{"formula": "NaAg2BiBrCl5", "sg": "P1", "xc": "DFT (PBEsol)", "E_form [eV atom⁻¹]": -0.94}
{"formula": "ZnNiO2", "sg": "Pmmm", "xc": "HSE06 hybrid DFT", "E_form [eV atom⁻¹]": -1.44}
{"formula": "Ni5In", "sg": "P-62m", "xc": "r2SCAN meta-GGA", "remark": "doubtful", "E_form [eV atom⁻¹]": 0.02}
{"formula": "Tl2Li3I5", "sg": "C2/m", "xc": "MACE-MPA-0 (machine-learned potential)", "E_form [eV atom⁻¹]": -1.11}
{"formula": "CaLuS2", "sg": "P63/mmc", "xc": "mBEEF", "E_form [eV atom⁻¹]": -2.08}
{"formula": "TiHfTaSe6", "sg": "P3m1", "xc": "HSE06 hybrid DFT", "remark": "doubtful: it includes the strain energy of another functional's geometry", "E_form [eV atom⁻¹]": -1.21}
{"formula": "ordered HgSe0.75Te0.25", "sg": "R-3m", "xc": "r2SCAN meta-GGA", "E_form [eV atom⁻¹]": -0.10}
{"formula": "PNSe", "sg": "P32", "xc": "r2SCAN meta-GGA", "E_form [eV atom⁻¹]": -0.01}
{"formula": "Ba2TiSnS6", "sg": "Fm-3m", "xc": "r2SCAN meta-GGA", "E_form [eV atom⁻¹]": -1.52}
{"formula": "LuScSe2BrCl", "sg": "Pmm2", "xc": "r²SCAN+D3(BJ)", "E_form [eV atom⁻¹]": -2.19}
{"formula": "Al2Te3 (aluminium telluride)", "sg": "I41md", "measured": "Al2Te3 (phase not stated): formation enthalpy -318.8 kJ/mol (298 K)", "xc": "DFT (PBEsol)", "E_form [eV atom⁻¹]": -0.37}
{"formula": "Cd2HgMnS4", "sg": "R3m", "xc": "r2SCAN meta-GGA", "remark": "not the ground state", "E_form [eV atom⁻¹]": -0.71}